Calculated properties

crystal & symmetry & system & theory & remark & result \\
\hline
InGaZnO₄ (IGZO) & P2/m & complex formed by a substitutional Al impurity at the Ga site and a Zn-site vacancy, Ga and Zn ordered in rows, charge -2, atom: O with 1 Al at 1.76 Å, 1 Ga at 1.83 Å and 1 Zn at 2.14 Å, 1.8 Å from the defect & r2SCAN ΔSCF & such values missed their lab check & O 1s binding energy shift with respect to the corresponding site in the pristine bulk -1.49 eV; O 1s BE shift referenced to the mean over O sites in the pristine host -1.22 eV; O 1s initial-state CLS vs. the equivalent site in defect-free bulk -1.81 eV; final-state contribution to the O 1s core-level shift relative to the same site in the perfect crystal 0.32 eV \\
hydroxylated α-cristobalite SiO₂(101) (single silanols, 4.9 OH/nm²) & - & band of the antisymmetric deformation of SiH3 bonded to O (2 modes per cell) at the reacting site before the step O-SiH3* + H2O → O-SiH2(OH)* + H2 (earlier: SiH3(NiPr2) binds at O-H and loses NiPr2 as HNiPr2), cell area 1.6 nm² & rev-vdW-DF2 & not checked against measurements & infrared intensity per cell for polarization perpendicular to the surface 16 km/mol \\